Calculated properties

LDA predicts that In2Al2NSb3 [P3m1] has a volume of 26 Å³/atom.